Simulation summary

With DFT (PBEsol), we obtain for the (110) surface of PtMn (P4/mmm) (10.1 Å film) (remark: not the ground state) an E$_{vac}$ − E$_{F}$ of 4.7 eV. When SiO2 (amorphous) is measured, the electron affinity is 0.9 eV (300 K, approximate). Calculations on the (0001) surface plane of low quartz (SiO$_{2}$) (5.5-Å-thick slab) with DFT (PBEsol) yield an electron affinity χ of 4.9 eV. Calculations on the (001) surface plane of monoclinic RuRhO$_{4}$ (P2$_{1}$/c, #14) (10.3-Å-thick slab) with r2SCAN+rVV10 (remark: doubtful: it includes the strain energy of another functional's geometry) yield a surface energy γ of 1.9 J m-2. With DFT (PBE), we obtain for the (11$\bar{2}$0) surface plane of trigonal PdPtSbSn (P3m1, #156) (8.2-Å-thick slab) (remark: doubtful: it includes the strain energy of another functional's geometry) a surface energy γ of 0.9 J m-2.